Calculated properties

Formula  Symmetry  Case  Theory  Remark  Result
Ag1 Pt6 Sn1  P4/mmm  magnesium atom occupying a silver lattice site (Mg_Ag), 1 in 4  mBEEF  doubtful: it includes the strain energy of another functional's geometry  substitution energy -3.14 eV
Cu1 Se3 Tl1 Zr1(110) surface  Cmcm  3.7 Å film  HISS+SOC  -  calculated smallest direct gap 1.215 eV
Au7 In6 Sn2  R3  gallium atom occupying an indium lattice site (Ga_In) (11-fold site), 1 in 12  MACE-MPA-0 (machine-learned potential)  -  substitution energy 0.00 eV
Mo1 Se3 Te1 V1  Imm2  -  optB88-vdW  -  density of states within about 0.4 eV of the Fermi level 0.387 states/eV per atom; spin polarisation near the Fermi level -25.02 %; largest spin moment on one atom 1.036 μB
Al1 Ni2 Pt6  -  (001) surface slab, about 8 Å thick (on the ordered crystal's own axes)  GGA-PBEsol  -  lattice constant a 3.856 Å; lattice constant b 8.392 Å; mean distance to the nearest neighbour 2.545 Å; height between the outermost atoms 6.409 Å
Hg4 S3 Se1  Cm  -  r²SCAN  -  bulk modulus 55 GPa
Ga1 Ir1 Sc1(10-10) surface  P-62m  18.2 Å film  GGA-PBEsol  -  surface energy 1.80 J/m2
In1 Te1  R-3m  2D form, 2 layers  r²SCAN+D4+SOC  -  cleavage energy 0.20 J/m2
CuMoO4  Cmcm  (110) surface, 9.6 Å film  r²SCAN  doubtful: the cells may be in different spin or electronic states, so their differences needn't come from the stated change  calculated band gap 0.22 eV
MgY2AlN  P4/mmm  C substituting for N, 1 in 8  HSE  -  substitution energy 2.60 eV
KCuS  P63/mmc  neutral Cu interstitial, 24-atom cell, from the pure elements  LDA  doubtful: it includes the strain energy of another functional's geometry  defect formation energy 2.72 eV
Nb7 Ta1  I4/mmm  neutral nitrogen interstitial (N_i), 32-atom cell  optB88-vdW  -  density of states within about 0.4 eV of the Fermi level 1.245 states/eV per atom
Ir1 Mg1 Na2 O4  P2/m  fluorine atom occupying an oxygen lattice site (F_O) (6-fold site), 1 in 16  GGA-PBEsol  -  density of states within about 0.4 eV of the Fermi level 0.424 states/eV per atom; spin polarisation near the Fermi level -2.20 %; net spin moment of the cell 0.227 μB; largest spin moment on one atom 0.064 μB
TaNi2Te3  -  Co substituting for Ni (9-fold site) in a sheet, 1 in 12  r²SCAN  doubtful: the result may have an error that comes from the set-up or the analysis  work function 4.66 eV
InGaSTe  R3m  sheet, 1 layer  rVV10  -  hole mass (harmonic mean over directions) 0.196 m_e
Co1 Rh1(001) surface  P2/m  6.3 Å film  GGA-PBEsol  -  work function 5.13 eV
Hf5 Ru6 Zr1  Cmmm  neutral zirconium antisite on the hafnium site (Zr_Hf) (site 3 of 3), 36-atom cell  HISS  -  density of states within about 0.4 eV of the Fermi level 0.126 states/eV per atom
Pd1 Pt1 Si1  Pm  gallium atom occupying a platinum lattice site (Ga_Pt) (site 1 of 3), 1 in 12  OFR2  doubtful: it includes the strain energy of another functional's geometry  substitution energy 1.96 eV
Al2 As3 In2 P1  Amm2  neutral arsenic monovacancy (V_As) (site 1 of 2), 32-atom cell  HSE  -  calculated widest gap near the Fermi level 1.071 eV; calculated gap between filled and empty levels 0.000 eV
Ca1 Rb2 Se4 Sn2  C2/m  -  PET-OMat-S (machine-learned potential)  -  energy of formation -1.06 eV/atom
Cu6 Pd5 Pt1  C2/m  -  r²SCAN  -  lattice constant a 4.218 Å; lattice constant b 12.66 Å; lattice constant c 5.956 Å
TiMoAlC  P63mc  -  PET-OMAD-S (machine-learned potential)  -  lowest optical phonon at the zone centre (negative if imaginary) 86.97 cm⁻¹
PdZn2F6  P-31m  neutral Pd interstitial, 27-atom cell, from the pure elements  SevenNet-l3i5 (machine-learned potential)  -  defect formation energy 2.30 eV
In1 Ni5 P1  P4/mmm  antimony atom occupying a phosphorus lattice site (Sb_P), 1 in 4  r²SCAN+SOC  doubtful: the average over energy may be far from the value at the Fermi level itself, and can even change the other way  density of states within about 0.4 eV of the Fermi level 0.423 states/eV per atom
corundum-type Ti2O3  -  magnesium atom occupying a titanium lattice site (Mg_Ti), 1 in 16  r²SCAN+rVV10  -  substitution energy -0.11 eV
C1 Ge4 Sn1  I-4m2  arsenic atom occupying a germanium lattice site (As_Ge) (next to 2 Ge and 2 Sn), 1 in 20  r²SCAN-L  -  density of states within about 0.4 eV of the Fermi level 0.172 states/eV per atom
Al1 B8 Mg2 Ta1  P6/mmm  neutral tantalum monovacancy (V_Ta), 48-atom cell  r²SCAN  -  density of states within about 0.4 eV of the Fermi level 0.129 states/eV per atom
Al2 As4 Ga3 P1(010) surface  Cm  6.0 Å film  r²SCAN  -  surface energy 0.86 J/m2
Ni5 Si1 Zr1  P4/mmm  neutral nickel antisite on the silicon site (Ni_Si), 28-atom cell, from the pure elements  r²SCAN  -  defect formation energy 2.48 eV
Ba4 Mg1 Si4 Sr3  Pm  -  LAK  -  mean electron mass 0.27 m_e
Cu1 F1 Se1 Sr1(100) surface  P4/nmm  6.0 Å film  HSE  -  mean distance to the nearest neighbour 2.391 Å; distance between the film's outermost nuclei 4.444 Å; shortest distance between two atoms 2.359 Å
SrIrGe3  I4mm  (100) surface, 8.9 Å film  GGA-PBEsol  -  density of states within about 0.2 eV of the Fermi level 0.480 states/eV per atom